Simulation summary

We ran MACE-MPA-0 (machine-learned potential) on Pt₂Ni (Fm3̄m, no. 225) and found that its volume is 16.0 Å³/atom.